First-principles data

- V_O+NH near the interface of amorphous SiO2 on amorphous InGaZnO4, 0.7 Å into the a-InGaZnO4 from interface 2: r2SCAN (remark: one site in one model; the glass itself may hold the carrier; the same calculation in HSE06 missed its lab check) trap energy ET − EV for the +2/0 transition, with respect to the a-InGaZnO4 valence band 0.56 eV
- substitutional Mg on an Ga site with added H near the amorphous HfO2/amorphous InGaZnO4 interface, 3.1 Å into the a-InGaZnO4 from interface 1: r2SCAN (remark: one site in one model; one charge is only metastable; the glass itself may hold the carrier; the same calculation in HSE06 missed its lab check) trap energy ET − EV for the +1/0 transition, with respect to the a-InGaZnO4 valence band -0.45 eV
- substitutional C on an O site with added H near the amorphous Al2O3/amorphous InGaZnO4 interface, 2.8 Å into the a-InGaZnO4 from interface 1: r2SCAN (remark: one site in one model; one charge is only metastable; the glass itself may hold the carrier; the passivant doesn't stay bonded at the defect; includes a wider rearrangement of the stack; an unsure charge correction; its depth differs with its charge; the same calculation in HSE06 missed its lab check) trap energy ET − EV for the +7/+5 transition, with respect to the a-InGaZnO4 valence band 1.93 eV, trap energy ET − EV for the +7/+3 transition, with respect to the a-InGaZnO4 valence band 1.76 eV, trap energy ET − EV for the +5/+4 transition, with respect to the a-InGaZnO4 valence band 2.19 eV